## Co1 Ni3 (#194), +2.4% (0001) biaxial strain
DFT-PBEsol results
calculated band gap: 0.00 eV

## Hf1 Mg1 N2 (#156)
r2SCANh results
calculated band gap: 3.47 eV

## Ga7 P5 Sb2 (#160), -0.75% (10-10) biaxial strain
DFT-PBEsol results
calculated band gap: 0.00 eV

## La1 Lu1 O8 V2 (#119)
DD-RSH-CAM results
calculated band gap: 5.93 eV

## Cs2LuScTe4 (R-3m)
HSEsol results
calculated band gap: 1.62 eV

## Ag1 Al1 O8 S1 Se1 (#12), ordered C2/m structure with 0% unlike-atom pairs
hybrid DFT (HSE06) results
calculated band gap: 4.50 eV

## Co6Sn5Al (Cmmm), +1.2% biaxial strain in the (010) plane
hybrid DFT (HSE06) results
calculated band gap: 0.00 eV

## As2SSe2 (R-3m)
HSE06+D3 results
calculated band gap: 0.96 eV
expt.: As2SSe2 (amorphous): optical gap 1.62 eV (298 K, glass; edge at 15% transmission, 0.178 cm thick (absorption about 8 cm-1), optical transmission)